Computed values

With DFT (r2SCAN), we obtain for orthorhombic AgAl4La2Pt5 [Cmmm] (remark: doubtful) a density of electronic states g(E) within roughly 0.4 eV on either side of the Fermi level of 0.458 states/eV per atom.